Computed values

clean molybdenum (110) surface, ordered monolayer of the thiol C6H6S (R-SH → RS* + ½ H2, R = phenyl), 3.58 × 10¹⁴ molecules/cm², 1 per cell by rev-vdW-DF2 (remark: not checked against measurements) => ΔE_rxn per molecule (vs uncoated surface + gas, negative if favourable) -2.84 eV, areal reaction energy ΔE/A (uncoated surface and gas as reference, ΔE < 0 favorable) -10.1 eV/nm², bare-substrate work function 4.84 eV